Computed values

tetragonal FeTaCl7 (space group #131)
functional: r2SCAN+rVV10
formation energy: -1.43 eV per atom

trigonal Ba2OTe (space group #152)
functional: HSE06
formation energy: -2.28 eV per atom

orthorhombic Cr3CAs (space group #63)
functional: r²SCAN
formation energy: -0.11 eV per atom

monoclinic Sr2Hf2Ta2O11 (space group #11)
functional: HSE06
formation energy: -3.29 eV per atom

tetragonal HfNiP (space group #109)
functional: r²SCAN
formation energy: -1.15 eV per atom

tetragonal TlAgHg2Te4 (space group #121)
functional: r²SCAN
formation energy: -0.18 eV per atom

triclinic NaCr2F6 (space group #1)
functional: r2SCAN+U
formation energy: -2.91 eV per atom

tetragonal KMn2InTe4 (space group #121)
functional: r2SCAN+rVV10
formation energy: -0.60 eV per atom

W2MnB2 (space group P4/mbm)
functional: PBEsol
formation energy: -0.45 eV per atom

Cu3Fe5O12 (space group Im-3)
functional: r2SCAN+U
formation energy: -1.16 eV per atom

hexagonal PaPtSn (space group #189)
functional: r²SCAN
formation energy: -0.76 eV per atom

tetragonal Na3Mn4N4 (space group #123)
functional: r²SCAN
formation energy: -0.34 eV per atom

trigonal Lu3Al5C6 (space group #156)
functional: r2SCAN+D3
formation energy: -0.51 eV per atom

rhombohedral Co2AsO3(AsO4) (space group #146), spin polarization neglected
functional: r2SCAN+U
formation energy: -1.25 eV per atom

triclinic TlAgO2F2 (space group #2)
functional: r²SCAN
formation energy: -0.93 eV per atom

YbMgIn (space group P-62m)
functional: r²SCAN
formation energy: -0.43 eV per atom

trigonal VFeSb2 (space group #164)
functional: r²SCAN
formation energy: -0.04 eV per atom

trigonal Na5Ag2Nb4O8 (space group #164)
functional: r²SCAN
formation energy: -2.06 eV per atom

monoclinic YCrV2O6 (space group #15)
functional: PBE
formation energy: -2.44 eV per atom

cubic Ba2Pb (space group #225)
functional: PBE
formation energy: -0.49 eV per atom
experiment: Ba2Pb (Pnma): formation enthalpy = -0.694 eV/atom

tetragonal Cs4RhO4 (space group #87)
functional: r²SCAN
formation energy: -1.27 eV per atom

tetragonal CsCoMnO4 (space group #82)
functional: PBE
formation energy: -1.46 eV per atom

IrTeBr (space group P213)
functional: optB86b-vdW
formation energy: 0.10 eV per atom

monoclinic Na3LuI6 (space group #5)
functional: r2SCAN+rVV10
formation energy: -1.49 eV per atom

tetragonal potassium hexachloroniobate(IV) (space group #128)
functional: r2SCAN+rVV10
formation energy: -1.97 eV per atom
experiment: K2NbCl6 (Fm-3m): formation enthalpy = -1594 kJ/mol

3R-copper gallium oxide
functional: HSE06
formation energy: -1.43 eV per atom

orthorhombic LiMg3(PO4)(P2O7) (space group #62)
functional: r²SCAN
formation energy: -2.77 eV per atom

K2Cu8S7 (space group P3m1)
functional: r²SCAN
formation energy: -0.49 eV per atom

rhombohedral PdPtCu (space group #160)
functional: r²SCAN
formation energy: -0.09 eV per atom

V4NiP (space group I422)
functional: r²SCAN
formation energy: -0.51 eV per atom

tetragonal TiNb2Zn (space group #131)
functional: r²SCAN
formation energy: -0.06 eV per atom

monoclinic Li7Ge2AsO10 (space group #12)
functional: r²SCAN
formation energy: -2.05 eV per atom